DFT results

RPA+rSE@PBEsol//r2SCAN+rVV10 predicts that SiH3(NMe2) adsorbed on β-Si3N4(0001) with 6.0 NH2 and 6.0 NH per nm² (0.67 intact molecules per nm²) (remark: not checked against measurements) has an energy of adsorption, negative when adsorption is favorable of -0.37 eV. HSE06-D3//r2SCAN+rVV10 predicts that SiH4 on the hydroxylated (-111) facet of monoclinic-phase ZrO2 bearing 4.5 bridging OH nm⁻² (0.75 intact molecules per nm²) (remark: not checked against measurements; a bond of the surface opens) has an energy of adsorption, negative when adsorption is favorable of -1.15 eV. rev-vdW-DF2 predicts that AlMe3 adsorbed on bare Ru(0001) (coverage 0.99 per nm², intact) (remark: the same calculation in r2SCAN+rVV10 missed its lab check; counts from the monomer, though the vapour can be largely dimers; at best metastable, as a reacted form is lower in r2SCAN+rVV10) has an energy of adsorption, negative when adsorption is favorable of -1.88 eV. RPA@PBEsol//r2SCAN+rVV10 gives HF on clean Ir(111) (0.98 intact molecules per nm²) (remark: not checked against measurements) an energy of adsorption, negative when adsorption is favorable of -0.02 eV.